formula, symmetry, system, theory, calculated width of the largest electronic gap close to EF [eV], calculated ε(lowest unoccupied) − ε(highest occupied) [eV], total spin moment per cell [Bohr magnetons], largest on-site spin moment [Bohr magnetons], experiment
germanium disulfide, "P4_2/nmc, No. 137", "substitutional vanadium on the Ge site, 1 of 8 replaced", HSE06+D3(BJ), 1.794, 1.794, 1, 1.010, "undoped GeS2 (amorphous): optical gap = 3.07 eV (298 K, Tauc gap)"